DFT results

| compound | case | theory | newly formed Ti–N bond distance in the final state [angstrom] |
|---|---|---|---|
| β-Si3N4(0001) with 6.0 NH2 and 6.0 NH per nm² | reaction Ga-N-H* + Ti(NMe2)4 → Ga-N-Ti(NMe2)3* + HNMe2 (next cycle's ligand exchange; following N-H* + GaMe3 → N-GaMe2* + CH4 and then N-GaMe2* + NH3 → N-GaMe(NH2)* + CH4 and then N-GaMe(NH2)* + NH3 → N-Ga(NH2)2* + CH4; the grafted Ga is bonded to one N and one NH2 of the surface), 1.50 nm² cell | r²SCAN+rVV10 | 2.47 |